Calculated properties

Formula; System; Method; Remark; Result
amorphous Si₃N₄ with areal densities of 4.3 × 10¹⁴ NH₂/cm² and 4.3 × 10¹⁴ NH/cm²; "C atom (in C6H10; bonded to 3 H and C; one of 2 alike) of reacted 3-hexyne (inserted into a surface Si-N bond), coverage 0.86 per nm²"; HSE06 ΔSCF on r2SCAN+rVV10 geometries; "its lab check passed, but had no case like this; one small patch, and a learned potential made the glass; the surface is metastable, as it has a lower form; other products may be lower"; binding energy Eb of the carbon 1s level with respect to the vacuum level of the surface without adsorbates (calibrated to one measured line) 288.97 eV
bare W(110); "C atom (in CO; bonded to O, and to 3 W of the surface) of reacted tricarbonyl(2,3-dimethylbutadiene)ruthenium (split into C8H10O2Ru (on W) and CO (on W)), coverage 0.88 per nm²"; r2SCAN ΔSCF on r2SCAN+rVV10 geometries; "its lab check passed, but had no case like this; other products may be lower"; C 1s core-level binding energy (CLBE, Fermi-level reference, aligned to one measured peak) 285.26 eV
clean Ge(100)-p(2×2) with buckled dimers; "C atom (in CH3; bonded to 3 H, and to Ge of the surface) of reacted AlMe3 (split into C2H6Al (on Ge) and CH3 (on Ge)), coverage 0.78 per nm²"; PBEsol ΔSCF on r2SCAN+rVV10 geometries; "its lab check passed, but had no case like this; other products may be lower"; binding energy Eb of the carbon 1s level with respect to the vacuum level of the surface without adsorbates (calibrated to one measured line) 288.59 eV
clean amorphous InGaZnO₄; "C atom (in C5H5; bonded to H and 2 C, and to In of the surface) of reacted MgCp2 (split into C5H5Mg (on O and Zn) and C5H5 (on In)), coverage 0.86 per nm²"; HSE06 ΔSCF on r2SCAN+rVV10 geometries; "its lab check passed, but had no case like this; one small patch, and a learned potential made the glass; other products may be lower"; binding energy Eb of the carbon 1s level with respect to the vacuum level of the surface without adsorbates (calibrated to one measured line) 289.87 eV
pristine Mo(110); "C atom (in C10H14CuO4; bonded to O and 2 C, and to 2 Mo of the surface) of the adsorbed product of the step Cu(acac)2 → Cu(acac)* + acac*, coverage 0.89 per nm²"; RPBE ΔSCF on r2SCAN+rVV10 geometries; "its lab check passed, but had no case like this; the product may have lower forms"; C 1s core-level binding energy (CLBE, Fermi-level reference, aligned to one measured peak) 285.53 eV
amorphous SiO2 with 4.1 OH per nm²; "C atom (in C8H25MoN4; bonded to 3 H and N; one of 8 alike) of reacted Mo(NMe2)4 (turned into C8H25MoN4 (with H from the slab, on O)), coverage 0.69 per nm²"; r2SCAN ΔSCF on r2SCAN+rVV10 geometries; "its lab check passed, but had no case like this; one small patch, and a learned potential made the glass; the surface is metastable, as it has a lower form; other products may be lower"; binding energy Eb of the carbon 1s level with respect to the vacuum level of the surface without adsorbates (calibrated to one measured line) 290.32 eV
bare TiN(100) surface; "C atom (bonded to 3 H and N; one of 2 alike) of intact adsorbed SiMe3(NMe2), coverage 0.86 per nm²"; PBEsol ΔSCF on r2SCAN+rVV10 geometries; "its lab check passed, but had no case like this; the hole is probably overscreened in this small cell"; C 1s core-level binding energy (CLBE, Fermi-level reference, aligned to one measured peak) 286.87 eV
amorphous HfO2 with 6.7 OH per nm²; "C atom (bonded to 2 H, C and Al; one of 3 alike) of intact adsorbed AlEt3, coverage 0.84 per nm²"; r2SCAN ΔSCF on r2SCAN+rVV10 geometries; "its lab check passed, but had no case like this; one small patch, and a learned potential made the glass"; binding energy Eb of the carbon 1s level with respect to the vacuum level of the surface without adsorbates (calibrated to one measured line) 287.45 eV